Simulation summary

Q: What does DFT-LDA give for ZrTiSn3Se10 (space group Cm) (remark: doubtful: it includes the strain energy of another functional's geometry)?
A: The energy of mixing from Zr2Sn3Se10 and Ti2Sn3Se10 in the C2/m structure is 2.439 meV/atom.